Calculated properties

Task: estimate the DFT-PBEsol result for Au substituting for Pt (site 2 of 4) in MnFe3Pt4Ni8 in Pmm2 (12.5% Au).
Answer: mean density of states in a window of roughly ±0.4 eV centred on EF 0.896 states/eV per atom, spin polarisation near the Fermi level -39.02 %, total spin magnetic moment of the cell 38.39 Bohr magnetons and maximum local spin moment 3.370 Bohr magnetons

Q: What does AM05 give for Al substituting for Si in BaCaCu2Si2 in P-3m1 (1 in 8) (remark: doubtful)?
A: The mean density of states in a window of roughly ±0.4 eV centred on EF is 0.602 states/eV per atom.